Crystal; Symmetry; Functional; Compression modulus [GPa]
BaCa₂Ag₄ intermetallic; Immm; DFT-r2SCAN; 38
Mg₂Ir₂Al intermetallic; P4/mbm; DFT-r2SCAN; 130
Ca₂B₂O₅; P2₁2₁2₁; DFT-r2SCAN; 92
Mn5Sn(PO4)6; P1; r2SCAN+U; 134
Ba₈RhAu₄ intermetallic; R3̄m; DFT-r2SCAN; 18
BaZnGa intermetallic; Imm2; DFT-r2SCAN; 31
HfAuZn₁₁ intermetallic; C2/m; DFT-r2SCAN; 113
SrCuAs2O7; P21/c; DFT-r2SCAN; 64